Computed values

At the rVV10 level, an ultrathin sheet of HfTe5 [Cm, #8] (1L) shows an energy of formation of -0.22 eV per atom. At the PBEsol+SOC level, Ru substituting for Co (14-fold site) in UCo5Si3 [P4/mmm] (5% Ru) shows a density of states within about 0.4 eV of the Fermi level of 1.444 states/eV per atom, a net spin moment of the cell of 11.79 μB, a largest spin moment on one atom of 1.086 μB and a largest orbital moment on one atom, in size of 1.694 μB. At the r²SCAN+D3(BJ) level, substitutional Cd on the Ta site (site 2 of 2) in 4Hb-TaS2 (substitution level 1/12) shows a density of states within about 0.4 eV of the Fermi level of 0.452 states/eV per atom. At the rev-vdW-DF2 level, Sc3Rh2PdGa3 [P31m] shows a density of states within about 0.4 eV of the Fermi level of 0.677 states/eV per atom. According to MGGAC, Cu2Al3 [P-3m1] has a density of states within about 0.4 eV of the Fermi level of 0.222 states/eV per atom. According to DFT-HSE06, MoCrAs2P2 [Cm, #8] has a calculated band gap of 0.00 eV. According to r²SCAN+D3(BJ)-ATM, the Cd2SnGeAs4 (100) surface [I-42m, #121] (11.8 Å thick) has a calculated band gap of 0.49 eV. At the DFT-PBEsol level, a neutral Ge antisite on the Co site in Fe6CoGe [P4/mmm, #123] (supercell of 32 atoms) shows a mean outward shift of the defect site's first shell of neighbours of 0.036 Å and a largest shift of a host atom of 0.038 Å. According to rVV10, a neutral Se vacancy (site 7 of 8) in Sn4PtS2Se8 [P3m1, #156] (relative to the pure elements, supercell of 45 atoms) has a defect formation energy of 0.91 eV. According to vdW-DF-cx, Ga5N3As2 [C2, #5] (remark: doubtful: it includes the strain energy of another functional's geometry) has an energy of formation of -0.37 eV per atom. According to PBEsol+D3, La2OS2 [Cmc21, #36] has a mean electron mass of 0.63 electron masses. According to r²SCAN+rVV10, TiNiPt2Al2 [Pm, #6] (remark: doubtful: the average over energy may be far from the value at the Fermi level itself, and can even change the other way) has a density of states within about 0.4 eV of the Fermi level of 0.646 states/eV per atom.